Computed values

Crystal, Symmetry, System, Theory, Remark, Result
Rh(CH2CHCH2)(CO)2* → Rh(CO)2* + CH2CHCH2* step on MnP-type RhSi(011) (setting b < a < c) with Si termination and 12.6 Si atoms nm⁻² of precoverage, -, A = 1.58 nm², RPBE//rev-vdW-DF2, the search may have missed a lower arrangement of the layer, "ETS − E(gas-phase reactant) -0.58 eV; TS energy shift, covered minus clean surface, gas-referenced 0.60 eV"
a regular Si-Si bond with added H and F near the interface of SiO2 on Si0.75Ge0.25(001) strained to Si, -, 1.6 Å into the Si0.75Ge0.25 from interface 1, HSE06 hybrid DFT, one site in one model; shallow levels aren't counted; its depth differs with its charge, stable charge from the valence band maximum to the conduction band minimum of Si0.75Ge0.25 0.00 e
RuSi, No. 221, "V_Ru–I complex, I coordinated by 8 Si and 6 Ru", r2SCAN meta-GGA, -, minimum I-Si distance 2.73 Å; minimum I-Ru distance 2.95 Å; d(I–V_Ru) with the vacancy at the nearest ideal Ru site 0.00 Å
"AlN(10-10), with one NH2 on each top Al and one H on each top N", -, "band of the Al-N stretch of NH2 bonded to Al (4 modes per cell) at the reacting site after the step N-H* + N-Hf(NH2)3* → (N)2Hf(NH2)2* + NH3 (earlier: HfCl4 binds at N-H and loses Cl as HCl, then NH3 replaces the grafted group's Cl with NH2, releasing HCl (three times)), 0.9 nm² cell", DFT (PBEsol), the product may have lower forms, intensity-weighted mean harmonic frequency 727 1/cm
amorphous In-Ga-Zn oxide (In:Ga:Zn = 1:2:1), -, "O atom (neighbours Ga at 1.85 Å (which has 3 O), Zn at 1.90 Å (4 O), In at 2.05 Å (5 O); 3.2 Å from the defect) at an O vacancy holding one H (charge 0; as H on metal; the missing O was bonded to 2 Ga and 1 Zn; nearest metals Zn at 1.7 Å, Ga at 1.9 Å, Ga at 1.9 Å, Ga at 3.1 Å and Zn at 3.3 Å)", r2SCAN meta-GGA, not checked against measurements; a learned potential made the glass; it may ionize in a larger cell; this form is never the stable one in HSE06, isotropic component of the ¹⁷O hyperfine tensor -90.0 MHz; smallest-magnitude principal value of the ¹⁷O hyperfine tensor -79.0 MHz; intermediate-magnitude ¹⁷O A-tensor principal component -80.0 MHz; largest-magnitude principal component of the oxygen-17 hyperfine interaction -111 MHz
wurtzite BeO, No. 186, "B at the Be position, charge -1, atom: O with 1 B at 1.53 Å and 3 Be at 1.62 to 1.81 Å, 1.5 Å from the defect", HSE06 ΔSCF on r2SCAN geometries, such values missed their lab check, "EB(O 1s) − EB(O 1s, perfect crystal) -0.61 eV"
amorphous Ga2O3, -, "reaction Ga-O + H2 → Ga-H + H-O of one molecule with one Ga-O bond, at one 1.78 Å bond picked for a low transition state and for a low product, with the attacked Ga bonded to 4 O, and the leaving O to 2 Ga at an angle of 140° to the bond", rev-vdW-DF2 on r2SCAN+rVV10 geometries, "barely checked against measurements; a learned potential made the glass; probably about 0.2 eV too low, to judge by coupled cluster on molecules; the search is unsure in glasses with a metal; reducing the cations instead may be far more favourable; the attacked bond doesn't fully break", TS energy (relative to the isolated molecule and bare glass) 0.68 eV; energy barrier relative to the most stable pre-reaction complex at the bond 0.32 eV
a-InZnO (In:Zn = 2:1), -, "O atom (bonded to 3 In and 1 Zn; 2.85 Å from the defect) at an O vacancy (charge 0; the missing O was bonded to 3 In; nearest metals In at 1.6 Å, In at 2.0 Å, In at 2.1 Å, Zn at 3.6 Å and Zn at 3.6 Å)", HSE06 on r2SCAN geometries, such values missed their lab check; a learned potential made the glass, ¹⁷O QCC (C_Q) -3.13 MHz